DFT results

Formula; Space group; System; Theory; Remark; Result
LiAgSc2Se4; I-4; -; MACE-MPA-0 (machine-learned potential); -; "Hill-averaged shear modulus GH 8.46 GPa; E_Hill 23.38 GPa; C11 39.68 GPa; C12 28.73 GPa; C13 29.70 GPa; C33 40.33 GPa"
Te; Pm-3m; at 1.5 GPa; LDA; -; "near-Fermi-level density of states (DOS, window half-width ≈ 0.2 eV) 0.553 states/eV per atom; average Fermi velocity 16.13 10⁵ m/s"
GdMn2Si2; I4/mmm; -0.8% biaxial strain in the (001) plane; r²SCAN; -; "near-Fermi-level density of states (DOS, window half-width ≈ 0.2 eV) 0.577 states/eV per atom; degree of spin polarisation around EF -30.85 %; maximum site-projected spin moment 6.775 μB; strain energy 1.829 meV per atom; average in-plane stress (σxx + σyy)/2 (tensile > 0) -2.119 GPa"
SrSnO3; Imma; -1% biaxial strain in the (100) plane; r²SCAN; doubtful; hole effective mass (harmonic mean over directions) 1.652 m₀
rocksalt CsH; -; -; r²SCAN+rVV10; -; "νH 0.237; polycrystalline longitudinal sound velocity 2.364 km/s; polycrystalline transverse sound velocity 1.389 km/s; Debye temperature ΘD from the average sound velocity 145.4 K"
GaBr2I; C2/m; -; rev-vdW-DF2; -; enthalpy of formation -0.9 eV/atom
La2Au4Zn2AlGa; C222; +5.4% shear strain between [100] and [010]; r²SCAN; doubtful: the k-mesh, or the interpolation on it, may be too coarse; minimum first-shell distance around La 3.258 Å
Sn3Pb3S2Te4; Pm; +0.5% uniaxial strain along [100]; N12; -; "strain energy 0.070 meV per atom; σ (uniaxial, tension positive) 0.166 GPa"